We ran r2SCAN, against HSE06's band edges on Sc replacing Si (Sc_Si) in 6H-SiC and found that its position of the defect's donor level below E_CBM is 2.72 eV.

When a Cl interstitial defect (Cl_i) in scandium carbide (Sc3C4) in P4/mnc is calculated with DFT-r2SCAN (remark: with one C atom pushed out of its site), the V(host + one Cl atom) − V(host) is 24.8 Å^3.

When InSn2S4 in P21/m is calculated with r2SCAN+rVV10, the magnetic moment is 0.00 μB per atom.

When ZrMoAl intermetallic in Amm2 is calculated with DFT-r2SCAN, the incompressibility is 152 GPa.

When the (21-30) face of sodium barium oxide (NaBa3O) in P6_3/mmc is calculated with DFT-r2SCAN (remark: on (21−30), N next to Ba, H to Ba and Na), the r²SCAN co-adsorption energy of adjacent NH3 fragments is -2.13 eV.

We ran DFT-r2SCAN on the (021) face of silver magnesium fluoride (AgMg2F5) in Cmcm and found that its ionization potential is 6.01 eV.

When yttrium hafnium nitride (Y2HfN3) in P-3m1 is calculated with DFT-r2SCAN, the rigidity modulus is 151 GPa and the modulus of elasticity in tension is 363 GPa.

We ran DFT-r2SCAN on SrAs2O6 in P6_3/mcm and found that its calculated bandgap energy is 4.39 eV.